DFT results

When monoclinic SrCa2GeSe2S2 (Cm) is calculated with r²SCAN+rVV10, the net magnetic moment is 0.00 μB per atom.